First-principles data

We ran PBE+D3(BJ) on AlB$_5$As$_6$ in P$\bar{6}$2m and found that its energy of formation is 0.49 eV per atom. When Li$_3$VS$_4$ in P$\bar{4}$3m is calculated with BLYP, the energy of formation is -1.34 eV per atom. We ran DFT-r2SCAN on Pd$_2$FeNiO$_4$ in C2/m (remark: doubtful: it includes the strain energy of another functional's geometry) and found that its energy of formation is -0.98 eV per atom. When PdNi$_3$Pt$_2$Si$_2$ in Pm is calculated with PET-OMat-S (machine-learned potential), the energy of formation is -0.47 eV per atom. We ran DFT-PBE on Li$_2$BiNbO$_6$ in R$\bar{3}$ and found that its energy of formation is -1.84 eV per atom. When Cd$_2$AsCl in R3m is calculated with DFT-PBEsol, the energy of formation is -0.33 eV per atom. We ran PBE+D4 on In2GaAlO6 in R3 (remark: doubtful: it includes the strain energy of another functional's geometry) and found that its energy of formation is -2.07 eV per atom. We ran DFT-PBE on Sr$_2$VNbO$_6$ in P4/mmm and found that its energy of formation is -2.81 eV per atom. We ran vdW-DF-cx on MoReTe$_4$ in P$\bar{6}$m2 (remark: doubtful: it includes the strain energy of another functional's geometry) and found that its energy of formation is 0.04 eV per atom. When PbTiN2 in P-6m2 is calculated with DFT-PBEsol, the energy of formation is 0.07 eV per atom. We ran PET-OMat-S (machine-learned potential) on TaGe$_2$Sb in R3m (remark: doubtful: it relaxed to a cell whose proportions differ from the given one's by over 8%) and found that its energy of formation is 0.20 eV per atom. When ordered WS$_{0.5}$Se$_{1.5}$ in P$\bar{6}$m2 (ordered P$\bar{6}$m2 structure with 15% unlike-atom pairs) is calculated with PBE+D3(BJ), the energy of formation is -0.64 eV per atom.